First-principles data

Within r²SCAN+rVV10, a C atom (in C2H6In; bonded to 3 H and In; one of 2 alike) of reacted InMe3 (split into C2H6In (on O) and CH3 (on Si)) on amorphous SiO2 bearing 4.1 silicon-bound CH3 groups per square nanometer (coverage 0.69 per nm²) (remark: one small patch, and a learned potential made the glass; other products may be lower) is found to have a C–H bond length of 1.09 angstrom, a C–In bond length of 2.14 angstrom and a vertical position with respect to the top non-H surface atom prior to adsorption of -1.2 angstrom.

the isolated neutral Tc–Au diatomic system (lowest electronic state found, relative to the separate atoms) was studied in scalar-relativistic r²SCAN (remark: not checked against measurements), where its interaction energy ΔE_int at 0.9 Å equals 425.0 eV and its interaction energy ΔE_int at 1 Å equals 259.2 eV.

Within r2SCAN, an In atom (with a share of the trapped electrons; neighbours O at 2.24, 2.31, 2.34, 2.36 and 2.47 Å; nearest metal Zn at 3.04 Å; 3.02 Å from the defect) at interstitial H (charge -1; as a hydroxyl; nearest metals In at 2.7 Å, In at 2.7 Å, In at 3.0 Å, In at 3.3 Å and In at 3.5 Å) in amorphous multicomponent oxide with In, Ga and Zn cations in a mole ratio of 3:1:1 (remark: not checked against measurements; a learned potential made the glass; it may ionize in a larger cell; metals trap two of the electrons, and in HSE06 such forms are almost never as stable as charge +1; without the cell's charged background, about 0.2 eV higher per unit of positive charge; with the core hole its sign may differ) is found to have an initial-state ΔBE(In 1s) vs. the In mean in the defect-free film of 0.22 eV and a defect-induced initial-state shift in the In 1s binding energy of the same atom of 0.15 eV.

Within PBEsol, polar orthorhombic (Pca21) ZrO2 with Mg on 3.12% of the cation sites and compensating vacancies on 1.56% of the O sites ((001) film at -1% biaxial strain, one quasi-random Zr31MgO63 cell, uniform polarization reversal with the polar and spacer layers swapping roles) (remark: not checked against measurements) is found to have a polarisation switching barrier of 42.5 meV per formula unit, an energy of the polarization-reversed state with respect to the starting state, for a fixed dopant arrangement of 22.0 meV per formula unit and a P_s = ΔP/2 along the c axis of 53.2 μC cm⁻².